First-principles data

hcp iridium, under biaxial strain of +1.2% in the (11-20) plane by GFN1-xTB (tight binding) => lowest zone-center optical phonon frequency (negative if imaginary) 47.81 cm^-1
Rb2RuBr6 in Fm-3m by SevenNet-l3i5 (machine-learned potential) => lowest zone-center optical phonon frequency (negative if imaginary) 21.31 cm^-1
HgSe (mercury selenide) in Pmmn by PBEsol => lowest zone-center optical phonon frequency (negative if imaginary) 16.70 cm^-1
AgSnSb in F-43m, uniaxial strain ∥ [001]: +0.75% by r2SCAN => lowest zone-center optical phonon frequency (negative if imaginary) 37.74 cm^-1